Computed values

W3MoO12 [P4], neutral W vacancy (site 2 of 3), 32-atom cell by r2SCAN (remark: doubtful) => net spin magnetization integrated over the cell 6 μB